Formula & Symmetry & Case & Functional & Remark & Density of states N(E) averaged over approximately E$_F$ ± 0.2 eV [states/eV per atom] \\
\hline
In$_2$AgAu$_3$Sn$_3$ & P3m1 & +6.75% shear strain between [11-20] and [0001] & r²SCAN+SOC & doubtful & 0.308 \\